- Ti(N(CH3)2)2Cl2 adsorbed on Al-terminated γ-TiAl(110) precovered with 3.7 CH3CH(CH2)CH3 per nm², slab area 1.37 × 10⁻¹⁴ cm² per cell: rev-vdW-DF2 (remark: may include a further rebuilding of the surface; a rough estimate, and no saddle; the path's top lies elsewhere) energy required to push the molecule through the adsorbed layer, relative to the gas 1.66 eV
- dissociation of adsorbed CH3OH into adsorbed CH3 and OH on Mo(110) with 2.3 cyclopentadienyl (Cp) per nm² already adsorbed, slab area 1.75 × 10⁻¹⁴ cm² per cell: rev-vdW-DF2 (remark: not checked against measurements) surface reaction energy ΔE, each adsorbate in its own cell -1.89 eV
- reaction Ni(iPr-dad)2* → Ni(CH3CH(CH3)NCHCHNC(CH3)CH3)(iPr-dad)* + H* on Ni/Si-terminated NiSi(111) precovered with 3.9 Cl per nm², 1.54 nm² cell, iPr-dad: 1,4-diisopropyl-1,4-diazabutadiene: r2SCAN+rVV10//rev-vdW-DF2 (remark: the same calculation in rev-vdW-DF2 missed its lab check on clean surfaces' barriers; the layer rearranges into a higher form than its reference, and a lower one may exist; the search may have missed a lower arrangement of the layer; it binds differently on the clean surface) change in transition-state energy from the clean surface, with both energies relative to the gas 0.64 eV
- gaseous AlMe2(OEt), name: ethoxodimethylaluminium: binary-encounter-Bethe (BEB) theory on G0W0 levels//ωB97X-D3(BJ) (remark: not checked against measurements) electron-impact TICS at 100 eV 16.7 Å², electron-impact TICS at 200 eV 13.1 Å², electron-impact TICS at 500 eV 7.64 Å², electron-impact TICS at 1000 eV 4.61 Å²
- clean Cr2O3(01-12) surface, reaction Cr* + 3 CH3COOH(g) → Cr vacancy holding 3 H + Cr(CH3COO)3(g) at a top Cr atom (originally bonded to 5 O), periodic surface cell, 1.32 nm² in area: r2SCAN+rVV10 (remark: this method missed its lab check on which materials etch; the last uptake includes an O atom's return to its site) net reaction energy per atom removed -1.41 eV
- [NiF(H2O)5]²⁺ complex in water, six-coordinate octahedral, total spin 1/2: B3LYP-D4/C-PCM with no outer waters O–H distance for the bond involving the most positive hydrogen atom 0.978 Å, vibrational zero-point energy 341.7 kJ/mol, coordination number of Ni 6
- amorphous HfO2 with 6.7 OH per nm², reaction O-H* + Ta(NtBu)(NEt2)3 → O-Ta(NtBu)(NEt2)2* + HNEt2 (first ligand exchange), 1.19 nm² cell: RPBE//r2SCAN+rVV10 (remark: r2SCAN+rVV10 missed its lab check on barriers; a barrierless path may exist; crowded by its periodic images; one patch of a glass that a learned potential made; other bonds change too) barrier for the back reaction of the adsorbed products 0.89 eV
- amorphous mixed oxide of indium, gallium and zinc in the atomic proportions 5:1:3, O atom (bonded to 2 In and 2 Zn at 1.98 to 2.35 Å), undefected host, quenched structure no. 5: r2SCAN with semicore states (remark: such values missed their lab check; a learned potential made the glass) C_Q(¹⁷O) 2.88 MHz